a mean-field microkinetic model on optB88-vdW//rev-vdW-DF2 (worse than guessing on published processes) predicts that thermal ALD of ZrAl3 on Al-terminated D023-ZrAl3(110) from ZrBr4, then AlH3(N(CH3)3) (doses: 10 Pa for 2 s then 100 Pa for 10 s, with 5 s purges) (remark: this model missed its lab check; some by-products' volatility is assumed; the cycles deposit an excess of the co-reactant's metal; the co-reactant alone keeps depositing its own metal) has a net Al GPC at 100 °C of 570 atoms/nm² and a net Zr GPC at 100 °C of 0.017 atoms/nm². r2SCAN+rVV10 predicts that the reaction Al-N-H* + TiCl4 → Al-N-TiCl3* + HCl (next cycle's ligand exchange; following N-H* + AlMe3 → N-AlMe2* + CH4 and then N-AlMe2* + NH3 → N-AlMe(NH2)* + CH4 and then N-AlMe(NH2)* + NH3 → N-Al(NH2)2* + CH4; the grafted Al is bonded to one N and two NH2 of the surface) on β-Si3N4(0001) functionalized with 6.0 NH2 and 6.0 NH per square nanometer (periodic cell with a 1.50 nm² cross section) has a change in outward dipole moment per cell from the pre-reaction to the post-reaction surface (any gaseous product removed) of -1.28 e Å. PBEsol ΔSCF on r2SCAN+rVV10 geometries predicts that an N atom (bonded to 2 C and Hf; N-C 1.45 to 1.46 Å, N-Hf 2.09 Å) of intact adsorbed HfCp(NMe2)3 on F-terminated amorphous SiO2 (4.1 F nm⁻²) (adsorption density 0.69 nm⁻²) (remark: not checked against measurements; one small patch, and a learned potential made the glass; the surface is metastable, as it has a lower form) has a N 1s binding-energy shift relative to gas-phase HfCp(NMe2)3 (N bonded to 2 C and Hf), averaged over 3 atoms of this kind of 0.41 eV. LAK on r2SCAN geometries predicts that an H atom (no metal; nearest O at 2.44 and 2.65 Å; H at 0.748 Å) at an O vacancy with two H 2.4 and 2.7 Å away (charge +1; as H2; the missing O was bonded to 1 In, 1 Ga and 1 Zn; the metals nearest to the vacant site are Ga at 2.0 Å, Zn at 2.0 Å, In at 2.9 Å, Ga at 3.1 Å and Ga at 3.2 Å) in amorphous InGaZnO_x (In/Ga/Zn molar ratio 1/2/1) (remark: a learned potential made the glass; this form is never the stable one in HSE06) has a spin-up minus spin-down s-electron count in the atomic PAW sphere of 0.011 electrons. PBEsol on r2SCAN geometries gives Rh solute in zirconium carbide ZrC [No. 225] (Δμi ≤ 0 and vacancy E_f ≥ 0 as the only bounds on the rich limits, no limits from other compounds) (remark: not checked against measurements) a Q_int (equilibrium, Zr-rich, from the most stable site) of 4.39 eV and a Q_int (equilibrium, C-rich, from the most stable site) of 5.22 eV. rev-vdW-DF2//r2SCAN+rVV10 predicts that the etch step Br(g) → Br (on its neighbour Si), with the surface's Si-Si parted (the first reaction of Br• near the Si-Si dimer bond of (*Si)2(*SiF)SiF) on Si(100)-(2×1), with one F on each dimer atom (1.18 nm² cell) (remark: not checked against measurements; the path was followed in a higher electronic state; without the halogen atom's spin-orbit coupling) has a ΔE from the separated reactants to the product of -1.26 eV. DFT-HSE06 gives a Nb dopant on a Ga site in hexagonal GaN (charge +1, spin 1/2, about C1 symmetry, nucleus: Ga with 4 N at 1.92 to 1.97 Å, 3.24 Å from the atom with the most spin) (remark: the isotropic part lacks core polarization) a ⁶⁹Ga A-tensor eigenvalue of least magnitude of 77.5 MHz, a ⁶⁹Ga A-tensor eigenvalue of intermediate magnitude of 77.8 MHz and a ⁶⁹Ga A-tensor eigenvalue of largest magnitude of 89.2 MHz. r2SCAN ΔSCF on r2SCAN+rVV10 geometries gives a C atom (in C6H15O3Si; bonded to 2 H, O and C; one of 3 alike) of reacted Si(OEt)4 (split into C6H15O3Si (on Hf and O) and C2H5O (on Hf)) on fluorine-terminated m-HfO2(001) with a bridging F density of 7.6 nm⁻² (adsorption density 0.95 nm⁻²) (remark: its lab check passed, but had no case like this; one of several forms of this termination; the surface is metastable, as it has a lower form; other products may be lower) a BE(C 1s) relative to E_vac of the surface prior to adsorption (single-line experimental calibration) of 292.19 eV. binary-encounter-Bethe (BEB) theory on G0W0 levels//ωB97X-D3(BJ) gives gaseous ZrCpCl3 (name: trichloro(cyclopentadienyl)zirconium) (remark: not checked against measurements) a maximum total electron-impact ionization cross section of 25.9 Å² and an E(σ_max) for electron-impact ionization of 70 eV. DFT-PBEsol gives orthorhombic antipolar HfO2 (space group No. 61, Pbca) containing silicon on 3.12% and titanium on 3.12% of its cation sites (0 GPa, Hf30SiTiO64 quasirandom supercell, single configuration) (remark: not checked against measurements) a calculated bandgap energy (counting any defect levels) of 2.99 eV. LAK ΔSCF on r2SCAN geometries gives an In atom (with a share of the trapped electrons; neighbours O at 2.14, 2.15, 2.23 and 2.41 Å; nearest metal In at 2.85 Å; 4.0 Å from the defect) at interstitial H (charge -1; as a hydroxyl; nearest metals Zn at 2.3 Å, In at 2.5 Å, Zn at 2.5 Å, In at 2.7 Å and In at 3.0 Å) in amorphous In-Ga-Zn oxide (In:Ga:Zn = 3:1:1) (remark: not checked against measurements; a learned potential made the glass; metals trap two of the electrons, and in HSE06 such forms are almost never as stable as charge +1; without the cell's charged background, about 0.2 eV higher per unit of positive charge) a XPS chemical shift ΔEb of the In 3d level relative to its mean in the defect-free film of -0.51 eV. r2SCAN+rVV10//rev-vdW-DF2 predicts that the splitting of surface-bound H2O into surface-bound OH and H on the iridium (211) surface already carrying 1.6 cyclopentadienyl ligands per square nanometer (simulation cell of 1.82 nm² in the surface plane) (remark: the same calculation in rev-vdW-DF2 missed its lab check on clean surfaces' barriers) has a forward barrier Ea,fwd, referenced to the adsorbed reactant of 0.61 eV and an activation energy of the reverse reaction from the separately adsorbed products of 1.42 eV. r2SCAN ΔSCF gives the nearest metal to an H on metal at an O vacancy holding one H (charge +1) in amorphous In-Ga-Zn oxide (In:Ga:Zn = 5:1:3) (remark: not checked against measurements; a learned potential made the glass; without the cell's charged background, about 0.2 eV higher per unit of positive charge; some sites aren't minima in HSE06; some sites include a lasting rearrangement of the glass) a mean In 3d core-level binding-energy shift over 7 In sites (relative to the In mean in the defect-free film) of 0.24 eV, a minimum In 3d core-level binding-energy shift over 7 In sites (relative to the In mean in the defect-free film) of -0.05 eV, a shift in In 3d core-electron binding energy (ΔCEBE) from the In average of the film without defects, maximum of 7 indium sites of 0.80 eV and a ΔEB(In 3d) averaged over the 4 sites with a first coordination shell of 5 O and 1 H, measured from the mean In value in the film without defects of 0.16 eV. DFT-r2SCAN gives Mo Σ7 (321)[-111] symmetric tilt GB (bcc) containing Pd (replacing the least crowded molybdenum atom, one solute atom for every 0.93 nm²) (remark: this method missed its lab check) an E_seg relative to a substitutional site in bulk Mo (negative if bound) of -0.65 eV. harmonic transition-state theory on rev-vdW-DF2 predicts that the reaction RhCp(CO)* → Rh(CO)* + (Cp)* on Rh(100) (remark: this method missed its lab check on barriers; a ligand is bound by another atom than usual; an adsorbate's ring lies on the surface, and has nearly left its metal) has a base-10 logarithm of the forward reaction rate constant in s⁻¹ at 200 °C of 7.0, a base-10 logarithm of the forward reaction rate constant in s⁻¹ at 300 °C of 8.1 and a base-10 logarithm of the forward reaction rate constant in s⁻¹ at 400 °C of 8.9. r2SCAN+rVV10 on rescaled rev-vdW-DF2 geometries predicts that Sb in place of one Ti atom 3.1 Å below the Si/Ti-terminated TiSi(210) surface (axes b < c < a) (remark: the same calculation in rev-vdW-DF2 missed its lab check on pure metals) has a formation energy of substitutional Sb at the Ti site relative to SbH3(g) − 3/2 H2(g) and Ti(s) of 3.18 eV and an impurity segregation energy, E(this site) − E(same site type 5.1 Å deep) of -0.85 eV. r2SCAN-D4/SMD//B3LYP-D4 predicts that HO2⁻ (O-O intact) cleavage of the Ti-N bond of TiF3-NH2 in aqueous solution, a cluster model of the oxidised surface of Ti nitride (1 M etchant, 3 more waters treated explicitly, bond from the metal to the incoming group forms first) (remark: this method missed its lab check; includes the metal's uptake of water; the metal may hold too few waters) has a G(reactant complex) − G(separated reactants) at 25 °C of -146.2 kJ mol⁻¹, a G_rel of the 1st TS (forming Ti–O bond, 25 °C, zero at separated reactants) of -116.8 kJ mol⁻¹, a ΔG(INT) relative to isolated reactants (bond unbroken, new metal-bound group other than H₂O, T = 25 °C) of -140.2 kJ mol⁻¹, a Gibbs energy at 25 °C of the second transition state, where the titanium–nitrogen bond breaks, referenced to infinitely separated reactants of -115.0 kJ mol⁻¹ and a ΔG(separated reactants → product complex) at 25 °C of -185.0 kJ mol⁻¹. r2SCAN+rVV10 predicts that the etch step (*Ge)(*GeH)2GeCl + HCl(g) → (*GeH)2GeCl2 + *GeH (HCl breaking the Ge-Ge back bond) on H/Ge(110) at a coverage of one H on every top-layer Ge atom (periodic slab with a lateral area of 1.36 nm²) (remark: its k-points omit Γ, so the gap may be too wide) has a pre-reaction highest occupied energy level of the slab with respect to vacuum of -5.20 eV and a slab conduction band minimum (CBM) including surface states, relative to vacuum, before reaction of -3.07 eV. r2SCAN on HSE06 geometries predicts that Co in an interstitial position in alpha-Al2O3 (charge 0, spin 1/2, about C1 symmetry, nucleus: Co with 4 O at 1.91 to 2.24 Å and 1 Al at 2.07 Å, part of the defect and with the most spin) (remark: this charge is never the stable one) has a local spin population from Voronoi analysis of 1.091 electrons. DFT-HSE06 gives a Si dopant on a La site in hexagonal La2O3 (M_tot = 0 μ_B at q = +1, M_tot = 1 μ_B at q = 0) (remark: one charge is never the lowest (negative U); depends on the cell's size; such values missed their lab check) an E(q = +1, Req of q = 0) − E(q = +1, Req of q = +1) of 1.07 eV, a Huang–Rhys factor on the q = +1 potential energy surface, starting from the q = 0 structure of 36, an accepting-mode phonon energy ħΩ for charge state +1, along the +1/0 configuration coordinate of 25 meV and an accepting-mode phonon energy ħΩ for charge state 0, along the +1/0 configuration coordinate of 24 meV. ωB97M-V//ωB97X-D3(BJ) gives the product complex of the gas-phase protolysis Ti(N(CH3)2)2Cl2 + N2H4 → Ti(N(CH3)2)(NH2NH)Cl2 + HN(CH3)2 (singlet) (remark: not checked against measurements) a relative enthalpy at 298 K (vs. separated reactants) of -79.8 kJ mol⁻¹. optB88-vdW on rev-vdW-DF2 geometries predicts that an ordered monolayer of the phosphonic acid C8H19O3P (R-PO(OH)2 → RPO3H* + H*, R = octyl, H* on a surface anion) on ZrO2(001) (monoclinic, clean surface) (1-molecule cell, 3.73 molecules/nm²) (remark: this kind of calculation missed its lab check; such changes were mostly too negative; the surface may rebuild to a lower form) has a change in work function after coating, taken as the vacuum-level step with band bending neglected of -1.14 eV. r2SCAN+rVV10 gives Pt/Cu(110) (single adatom, 1.5% biaxial compression) an energy change on exchange with a surface atom of -0.277 eV. r2SCAN+rVV10 gives a rutile TiO2 supercell (16 formula units) containing 1 interstitial H plus 1 Dy substituting for Ti (most stable configuration found, cell and ions fully relaxed, P1 symmetry, ideal rutile axes (a ≤ b)) (remark: not checked against measurements; the rutile cell can't hold a distortion that may lower it) an a-axis length of 4.586 Å, a lattice parameter b of 4.661 Å, a c-axis length of 2.992 Å, a cell volume per formula unit of 31.97 Å3 and a max(abs(α − 90°), abs(β − 90°), abs(γ − 90°)) of 0.9 °.